First-principles data

* Rh-Pt-In compound Rh2PtIn [P4/mmm, #123]: DFT (r2SCAN) D(E) averaged from about 0.4 eV below to about 0.4 eV above EF 0.830 states/eV per atom
* PdGeSe4 [P2/m], sheet, 2 layers: vdW-DF-cx E_vac − E_CBM 5.53 eV
* Ag3PSe4 [Pmn2_1, #31], substitutional S impurity at the Se site (S_Se) (site 1 of 3), 1 out of 16: DFT-PBEsol ΔE_sub -0.21 eV
* Cu3Au-type Pt3V, substitutional Ge impurity at the vanadium site (Ge_V), 1 out of 8: mBEEF D(E) averaged from about 0.4 eV below to about 0.4 eV above EF 0.796 states/eV per atom, spin polarization around the Fermi energy 51.39 %, largest on-site spin moment 1.878 μ_B
* KO2Cl [Cmcm], P substituting for O, 12.5% P: r²SCAN+D3(BJ) total magnetic moment per cell 1 μ_B, largest on-site spin moment 0.314 μ_B
* YPt2Ge [Pnma]: DFT (r2SCAN) D(E) averaged from about 0.4 eV below to about 0.4 eV above EF 0.338 states/eV per atom
* TiS [P63/mmc], Sn substituting for Ti, 1 in 18: MS-PBEl (remark: doubtful: it includes the strain energy of another functional's geometry) ΔE_sub 4.81 eV
* Ti-Mo-Co compound Ti6MoCo5 [C2/m, #12], substitutional Ir impurity at the Co site (Ir_Co) (site 2 of 3), 1 out of 15: MS1 (remark: doubtful: the cells may be in different spin or electronic states, so their differences needn't come from the stated change) D(E) averaged from about 0.4 eV below to about 0.4 eV above EF 0.552 states/eV per atom, total magnetic moment per cell 9.476 μ_B